Simulation summary

diamond cubic Si, (311) surface, 9.8 Å film, hydrogen-capped by N12 -> electron affinity 3.36 eV